Computed values

crystal  system  theory  mixing enthalpy ΔH_mix with respect to GeP and GeAs in the same 2D structure [meV/atom]
Ge3AsP2  sheet  MACE-MPA-0+D3(BJ) (machine-learned potential)  -2.903